Simulation summary

Compound, Space group, System, Theory, Remark, Result
4H-SiC, -, "silicon-site magnesium neighboring a carbon antisite on the silicon site, 4H polytype, charge 0, spin 1, on the hexagonal site of Si and the quasi-cubic site of Si, about C1 symmetry, nucleus: Mg with 4 C at 2.09 to 2.21 Å, part of the defect, 3.12 Å from the atom with the most spin", PBEsol on HSE06 geometries, the ground state is unsure, quadrupole coupling eQVzz/h of ²⁵Mg -7.90 MHz; net spin on the atom (in its Voronoi cell) 0.048 electrons
MgO, #225, "oxygen-site nitrogen neighboring magnesium-site lithium, charge -1, spin 1/2, about C4v symmetry, nucleus: Mg with 5 O at 2.06 to 2.11 Å and 1 N at 2.14 Å, 2.14 Å from the atom with the most spin", HSE06, -, quadrupole coupling eQVzz/h of ²⁵Mg 2.40 MHz; field-gradient asymmetry η 0.00; net spin on the atom (in its Voronoi cell) 0.049 electrons; net s spin on the atom (in its PAW sphere) 0.005 electrons; net p spin on the atom (in its PAW sphere) 0.010 electrons; net d spin on the atom (in its PAW sphere) 0.006 electrons
alpha-quartz SiO2, P3221, "Mg on Si's site next to interstitial Cu, charge +2, spin 3/2, about C1 symmetry, nucleus: Mg with 4 O at 1.91 to 1.95 Å, part of the defect, 1.95 Å from the atom with the most spin", PBEsol on HSE06 geometries, "the sign means little, as η is near 1", quadrupole coupling eQVzz/h of ²⁵Mg -6.71 MHz
alpha-Al2O3, -, "aluminum-site magnesium neighboring aluminum-site germanium, charge -1, spin 1/2, about C3 symmetry, nucleus: Mg with 6 O at 1.95 to 2.11 Å, part of the defect, 2.72 Å from the atom with the most spin", r2SCAN on HSE06 geometries, this charge is never the stable one, quadrupole coupling eQVzz/h of ²⁵Mg 5.48 MHz; net spin on the atom (in its Voronoi cell) -0.001 electrons
zinc blende GaAs, -, "arsenic vacancy neighboring gallium-site magnesium, charge +1, spin 1/2, about C3v symmetry, nucleus: Mg with 3 As at 2.55 to 2.56 Å, part of the defect, 4.09 Å from the atom with the most spin", PBEsol on HSE06 geometries, this charge is never the stable one; not fully relaxed, quadrupole coupling eQVzz/h of ²⁵Mg 15.8 MHz; net spin on the atom (in its Voronoi cell) 0.128 electrons
beta-Si3N4, -, "silicon-site magnesium neighboring silicon-site carbon, charge -1, spin 1/2, about C1 symmetry, nucleus: Mg with 4 N at 1.94 to 2.02 Å, part of the defect, 3.24 Å from the atom with the most spin", r2SCAN on HSE06 geometries, -, quadrupole coupling eQVzz/h of ²⁵Mg 6.51 MHz; net spin on the atom (in its Voronoi cell) -0.002 electrons
ferroelectric orthorhombic HfO2, -, "hafnium-site tantalum neighboring hafnium-site magnesium, charge -2, spin 1/2, about C1 symmetry, nucleus: Mg with 6 O at 2.12 to 2.30 Å, part of the defect, 3.65 Å from the atom with the most spin", DD-PBE0 on HSE06 geometries, the electron may be partly the host's own, quadrupole coupling eQVzz/h of ²⁵Mg -5.35 MHz; net spin on the atom (in its Voronoi cell) 0.000 electrons